Simulation summary

According to r2SCAN+rVV10, SbBrF2 (Pmn2_1, orthorhombic) has an E_form of -1.86 eV atom⁻¹.